{"compound": "one Ne atom on free-standing pristine monolayer 1H-MoTe2", "method": "transition-state theory on RPBE-D3(0) on r2SCAN+rVV10 geometries", "remark": "not checked against measurements; rough, by a factor of ten or more; no tunnelling", "base-10 logarithm of the membrane-crossing rate per opening in s⁻¹ from the gas phase at 1 bar and 25 °C": -91.9, "base-10 logarithm of the membrane-crossing rate per opening in s⁻¹ from the gas phase at 1 bar and 400 °C": -37.3}
{"compound": "one Xe atom on free-standing graphene with a six-atom hole (one ring)", "method": "transition-state theory on rev-vdW-DF2 on r2SCAN+rVV10 geometries", "remark": "not checked against measurements; rough, by a factor of ten or more; no tunnelling", "base-10 logarithm of the membrane-crossing rate per opening in s⁻¹ from the gas phase at 1 bar and 25 °C": 3.1, "base-10 logarithm of the membrane-crossing rate per opening in s⁻¹ from the gas phase at 1 bar and 400 °C": 4.8}
{"compound": "one sulfur atom on free-standing monolayer hexagonal BN with a B monovacancy whose 3 surrounding atoms are replaced by O", "method": "transition-state theory on rev-vdW-DF2 on r2SCAN+rVV10 geometries", "remark": "not checked against measurements; bonds of the sheet break open; the atom probably desorbs more easily than it passes; rough, by a factor of ten or more; no tunnelling", "log10 of the rate constant in s⁻¹ for crossing the barrier through the sheet from the landing site at 25 °C": -28.0, "log10 of the rate constant in s⁻¹ for crossing the barrier through the sheet from the landing site at 400 °C": -5.8}
{"compound": "one F atom on free-standing monolayer h-BN with a 21.8° tilt boundary of pentagons and heptagons, with N-N bonds", "system": "the relaxed defect's two sides differ, and one is called the upper", "method": "transition-state theory on HSE06-D3(BJ) on r2SCAN+rVV10 geometries", "remark": "not checked against measurements; bonds of the sheet break open; the atom probably desorbs more easily than it passes; rough, by a factor of ten or more; no tunnelling", "log10 k in s⁻¹ for penetration from the landing site, arrival from above, 25 °C": -59.0, "log10 k in s⁻¹ for penetration from the landing site, arrival from above, 400 °C": -19.1}
{"compound": "system of one Ne atom and an unsupported 1H-WSe2 monolayer with one vacant Se site in its upper face", "method": "transition-state theory on r2SCAN+rVV10", "remark": "not checked against measurements; bonds of the sheet break open; new bonds form within the sheet; rough, by a factor of ten or more; no tunnelling", "base-10 logarithm of the membrane-crossing rate per opening in s⁻¹ from the gas phase at 1 bar and 25 °C": -111.8, "log10 of the pre-exponential factor in s⁻¹ for permeation per pore from the gas at 1 bar and 25 °C": 5.8, "base-10 logarithm of the membrane-crossing rate per opening in s⁻¹ from the gas phase at 1 bar and 400 °C": -46.0, "log10 of the pre-exponential factor in s⁻¹ for permeation per pore from the gas at 1 bar and 400 °C": 6.1}
{"compound": "lone Br atom on free-standing graphene missing two adjacent carbon atoms", "method": "transition-state theory on r2SCAN+rVV10", "remark": "not checked against measurements; bonds of the sheet break open; the atom probably desorbs more easily than it passes; rough, by a factor of ten or more; no tunnelling", "log10 of the rate constant in s⁻¹ for crossing the barrier through the sheet from the landing site at 25 °C": -19.7, "log₁₀ of the TST pre-exponential factor in s⁻¹ for through-sheet crossing from the landing site, 25 °C": 11.6, "log10 of the rate constant in s⁻¹ for crossing the barrier through the sheet from the landing site at 400 °C": -2.2, "log₁₀ of the TST pre-exponential factor in s⁻¹ for through-sheet crossing from the landing site, 400 °C": 11.6}
{"compound": "system of one O atom and an unsupported 1H-WSe2 monolayer with one vacant Se site in its upper face", "method": "transition-state theory on RPBE-D3(0) on r2SCAN+rVV10 geometries", "remark": "not checked against measurements; a lower site may be missing; the highest hop lies on one face, not in the crossing; rough, by a factor of ten or more; no tunnelling", "log10 k in s⁻¹ for penetration from the landing site, arrival from above, 25 °C": -86.8, "log10 k in s⁻¹ for penetration from the landing site, arrival from above, 400 °C": -30.8}